{"compound": "Rb6Co3Cl14", "space_group": "P1", "method": "r²SCAN+U+rVV10", "magnetisation [T]": 0.085}
{"compound": "Na2Fe2Cl7", "space_group": "P2_1", "method": "r²SCAN+U+rVV10", "magnetisation [T]": 0.040}
{"compound": "ScPuNSe2", "space_group": "P4/nmm", "method": "DFT-r2SCAN", "magnetisation [T]": 0.44, "spin polarisation at Fermi level [%]": 73}
{"compound": "Cs2LiNpCl6", "space_group": "Fm-3m", "method": "r²SCAN+rVV10", "magnetisation [T]": 0.16}
{"compound": "Na2Ce2US6", "space_group": "C2/m", "method": "r²SCAN+rVV10", "magnetisation [T]": 0.16}
{"compound": "VTe2", "space_group": "P6_3/mmc", "method": "r²SCAN+rVV10", "magnetisation [T]": 0.014, "spin polarisation at Fermi level [%]": -8}
{"compound": "PuNCl", "space_group": "R-3m", "method": "r²SCAN+rVV10", "magnetisation [T]": 0.79}
{"compound": "K3Cr2NpS6", "space_group": "C2/m", "method": "DFT-r2SCAN", "magnetisation [T]": 0.43}
{"compound": "Cr2FeNi", "space_group": "Cmm2", "method": "DFT-r2SCAN", "magnetisation [T]": 0.78, "spin polarisation at Fermi level [%]": -29}
{"compound": "Ag2BiF6", "space_group": "Pmn2_1", "method": "DFT-r2SCAN", "magnetisation [T]": 0.085, "spin polarisation at Fermi level [%]": -100}
{"compound": "NaV4O10", "space_group": "P-1", "method": "r²SCAN+U", "magnetisation [T]": 0.060}
{"compound": "MnAl3", "space_group": "Pnma", "method": "DFT-r2SCAN", "magnetisation [T]": 0.54, "spin polarisation at Fermi level [%]": 2}
{"compound": "Ti2CoAl", "space_group": "I4/mmm", "method": "DFT-r2SCAN", "magnetisation [T]": 0.12, "spin polarisation at Fermi level [%]": 42}
{"compound": "Pu2(CN2)N2", "space_group": "P-3m1", "method": "DFT-r2SCAN", "magnetisation [T]": 0.91}
{"compound": "Rb2AmO3", "space_group": "C2/m", "method": "DFT-r2SCAN", "magnetisation [T]": 0.52}
{"compound": "V3O7", "space_group": "P21", "method": "r²SCAN+U", "magnetisation [T]": 0.11}
{"compound": "NaSr2AmTi4O12", "space_group": "P-42m", "method": "DFT-r2SCAN", "magnetisation [T]": 0.30}
{"compound": "MgNi2O4", "space_group": "C2/m", "method": "r²SCAN+U", "magnetisation [T]": 0.33}
{"compound": "Na2CePuSe4", "space_group": "P2/m", "method": "r²SCAN+rVV10", "magnetisation [T]": 0.33}
{"compound": "Np(HPO3)2", "space_group": "P-3m1", "method": "r²SCAN+rVV10", "magnetisation [T]": 0.24}
{"compound": "Ba3Pu2O5S2", "space_group": "Cmcm", "method": "DFT-r2SCAN", "magnetisation [T]": 0.38}
{"compound": "Sc3MnCo2", "space_group": "P4/mmm", "method": "DFT-r2SCAN", "magnetisation [T]": 0.12, "spin polarisation at Fermi level [%]": 42}
{"compound": "Na3Ce3US8", "space_group": "R-3m", "method": "r²SCAN+rVV10", "magnetisation [T]": 0.15}
{"compound": "CoFeCr4S8", "space_group": "F-43m", "method": "DFT-r2SCAN", "magnetisation [T]": 0.24}